Within GGA-PBE, the point defect Cl_Br in a sheet of Br1 Li1 O4 (1 in 4) is found to have an ionization potential of 8.13 eV.

The (10-10) face of alpha-quartz silica (10.0 Å film) was studied in GGA-PBEsol, where its electron affinity equals 4.11 eV. Experiment gives SiO2 (amorphous) an electron affinity of 0.9 eV (300 K, approximate).

The (0 1 0) face of Sb4 Se3 Te3 (C2/m) (4.2 Å film) was studied in WC (remark: doubtful: it includes the strain energy of another functional's geometry), where its surface energy equals 0.34 J/m².

Within GGA-PBE, As1 Ga5 In1 P5 (P3m1) is found to have a calculated widest gap near the Fermi level of 0.723 eV and a calculated gap between filled and empty levels of 0.723 eV.

Within r²SCAN, C54 titanium digermanide (Fddd) is found to have a density of states within about 0.4 eV of the Fermi level of 0.350 states/eV per atom.

Within PBE+U, Ca2 O6 Ti1 Zr1 (C2/m) (remark: doubtful) is found to have a hole mass (harmonic mean over directions) of 2.181 m_e.

Within GGA-PBE, the point defect Ni_Pd (next to 12 Pd) in Pd2 Pt1 (P-3m1) (1 in 16) (remark: doubtful) is found to have a density of states within about 0.4 eV of the Fermi level of 1.558 states/eV per atom, a spin polarisation near the Fermi level of -12.57 %, a net spin moment of the cell of 3.506 μB and a largest spin moment on one atom of 0.991 μB.

Within HSE, the point defect Ti_Al in Al1 Ga1 Li2 O4 (C2221) (25% Ti) is found to have a calculated widest gap near the Fermi level of 4.335 eV, a calculated gap between filled and empty levels of 1.347 eV and a largest spin moment on one atom of 0.852 μB.

Mg2 S3 Sn1 (Immm) was studied in GGA-PBEsol, where its calculated smallest direct gap equals 1.037 eV.

Li1 Na1 O8 Ti4 (F-43m) was studied in r²SCAN, where its calculated band gap equals 0.00 eV.

The (1 1 0) face of PbCl2-type ytterbium dihydride (8.9 Å film) was studied in HSE (remark: 4f levels left out), where its calculated smallest direct gap equals 3.961 eV.

Within GLLB-SC, gallium(III) selenide (P6122) is found to have a calculated smallest direct gap of 2.225 eV. In experiments on Ga2Se3 (α, sphalerite, F-43m), the smallest direct gap is 2.1 eV.